MnGaSi in Pnma by HSE06 -> heat of formation 0.32 eV atom⁻¹
hexagonal Se₂SnZn in No. 186 by r2SCAN+rVV10 -> volume 27.4 Å³/atom